According to r²SCAN, Mg1 O2 Zn1 (space group No. 187) (+3% biaxial strain in the (10-10) plane) has a c of 4.404 angstrom, a ρ_calc of 4.428 g cm⁻³, a nearest-neighbor distance averaged over all atoms of 1.997 angstrom, a shortest Mg–neighbor distance in the first coordination shell of 1.995 angstrom, a largest Mg–ligand distance in the first coordination shell of 2.202 angstrom and a lattice strain perpendicular to the (10-10) planes of -3.633 %.

According to r²SCAN, Al5 Ir1 Ni2 Ru2 (space group No. 99) (-3% uniaxial strain along [100]) has a c of 14.50 angstrom, a ρ_calc of 8.541 g cm⁻³, a nearest-neighbor distance averaged over all atoms of 2.515 angstrom, a shortest Al–neighbor distance in the first coordination shell of 2.473 angstrom, a largest Al–ligand distance in the first coordination shell of 3.066 angstrom and a mean ε_trans of 0.929 %.